Calculated properties

Crystal  Symmetry  Case  expt.  Functional  Result
trigonal GeSSe  P3m1  biaxially strained by -2.4% in the (0001) plane  unstrained GeSSe (α): density 4 g/cm³  PBE+D3(BJ)  lattice constant a 3.421 Å; lattice constant c 5.963 Å; density 5.046 g/cm³; mean distance to the nearest neighbour 2.455 Å; shortest distance from Se to its first shell of neighbours 2.522 Å; longest distance from Se to its first shell of neighbours 2.522 Å
rhombohedral Al3Cu3Co  R3m  biaxially strained by +1.2% in the (0001) plane  -  DFT (PBEsol)  lattice constant a 2.726 Å; lattice constant c 41.91 Å; density 6.107 g/cm³; mean distance to the nearest neighbour 2.508 Å; shortest distance from Cu to its first shell of neighbours 2.538 Å; longest distance from Cu to its first shell of neighbours 2.726 Å